Computed values

[HSE06] intermetallic Mn7FeAl8 in I4/mmm, close pair: DOS within ~0.4 eV of EF = 0.287 states/eV per atom, spin polarisation near the Fermi level = -24.44 %, total magnetization of the cell = 50.15 μ_B, largest local magnetic moment (spin contribution) = 3.585 μ_B
[AM05] TaVPd2 in P4mm: DOS within ~0.4 eV of EF = 0.881 states/eV per atom, largest local magnetic moment (spin contribution) = 0.001 μ_B
[BEEF-vdW] intermetallic Co5Pd in P-3m1, Ag at the Pd position, 25% Ag: DOS within ~0.4 eV of EF = 0.998 states/eV per atom, spin polarisation near the Fermi level = -66.28 %, total magnetization of the cell = 33.76 μ_B, largest local magnetic moment (spin contribution) = 1.822 μ_B
[PBEsol] Hf4PtPd in P4/mmm, Ti substituting for Hf (next to 9 Hf, 1 Pd and 4 Pt), 6.25% Ti: DOS within ~0.4 eV of EF = 0.605 states/eV per atom
[r²SCAN+D3(BJ)] zirconium titanium tin telluride (Zr2TiSnTe8) in P2/m: DOS within ~0.4 eV of EF = 0.376 states/eV per atom
[LDA] CaF2-type NiSi2: DOS within ~0.4 eV of EF = 0.290 states/eV per atom
[r²SCAN] A15 Nb3Al in Pm-3n: DOS within ~0.4 eV of EF = 1.206 states/eV per atom
[r²SCAN+SOC] intermetallic Sc4RhPt2Pd in R-3m: DOS within ~0.4 eV of EF = 0.557 states/eV per atom
[r²SCAN] intermetallic RuIr6Ni in P4/mmm, neutral vacancy on the Ir sublattice (next to 8 Ir and 4 Ni), 32-atom cell: DOS within ~0.4 eV of EF = 1.094 states/eV per atom
[HSE06] BaSbAsP in C2: DOS within ~0.4 eV of EF = 0.036 states/eV per atom
[HSE06] Pd4NiCuSn2 in Pmmm, Pt substituting for Pd (site 1 of 3), 6.25% Pt: DOS within ~0.4 eV of EF = 0.295 states/eV per atom
[r²SCAN+rVV10] Ni2In-type MnCoGe, Ga at the Ge position, 1 in 12: DOS within ~0.4 eV of EF = 0.479 states/eV per atom, spin polarisation near the Fermi level = -6.78 %, total magnetization of the cell = 51.6 μ_B, largest local magnetic moment (spin contribution) = 3.643 μ_B
[optB88-vdW] rock-salt ScP, neutral vacancy on the P sublattice, 32-atom cell: DOS within ~0.4 eV of EF = 0.246 states/eV per atom
[r²SCAN+D3(BJ)] NbMo3Se7Te in P1: DOS within ~0.4 eV of EF = 0.354 states/eV per atom
[HSE06+D3(BJ)] zirconium telluride (ZrTe3) in P2_1/m, Hf at the Zr position, 1 in 8 (remark: doubtful): DOS within ~0.4 eV of EF = 0.226 states/eV per atom
[r²SCAN+D4+SOC] strontium zinc fluoride (SrZnF5) in C2/c, K at the Sr position, 1 in 4 (remark: doubtful: the average over energy may be far from the value at the Fermi level itself, and can even change the other way): DOS within ~0.4 eV of EF = 0.698 states/eV per atom
[r²SCAN] AlB2-type ZrB2, P at the B position, 1 in 16: DOS within ~0.4 eV of EF = 0.194 states/eV per atom
[PBEsol+SOC] uranium molybdenum nitride (UMoN4) in P4/mmm: DOS within ~0.4 eV of EF = 0.622 states/eV per atom
[HSE06] intermetallic Ba5In2Sn in Fmmm: DOS within ~0.4 eV of EF = 0.848 states/eV per atom
[HSE03] intermetallic Hf2AgCu in P4mm, neutral vacancy on the Hf sublattice (next to 4 Ag, 2 Cu and 8 Hf), 32-atom cell: DOS within ~0.4 eV of EF = 0.503 states/eV per atom
[r²SCAN] Fe3Co2Pt4 in C2/m: DOS within ~0.4 eV of EF = 0.531 states/eV per atom, spin polarisation near the Fermi level = -47.07 %, largest local magnetic moment (spin contribution) = 3.318 μ_B
[r²SCAN] D88 Ti5Si3, Bi at the Si position, 1 in 18: DOS within ~0.4 eV of EF = 0.663 states/eV per atom
[PBEsol] palladium silver selenide (Pd7AgSe2) in I4/mmm, neutral vacancy on the Pd sublattice (12-fold site), 30-atom cell: DOS within ~0.4 eV of EF = 0.621 states/eV per atom
[BEEF-vdW] Cu3AsSe4 in I-42m, Bi substituting for As, 1 in 4: DOS within ~0.4 eV of EF = 0.537 states/eV per atom